Simulation summary

| formula | system | functional | remark | isotropic ¹¹B hyperfine coupling constant [MHz] | ¹¹B anisotropic hyperfine constant b (A∥ = a + 2b) [MHz] |
|---|---|---|---|---|---|
| h-BN | missing boron atom, at the measured lattice, charge -1, spin 1, about D3h symmetry, nucleus: B with 3 N at 1.44 to 1.45 Å, 2.81 Å from the atom with the most spin, mean of 3 alike | HSE | in a test radical the isotropic part was over 25% off the all-electron value | -0.91 | 0.53 |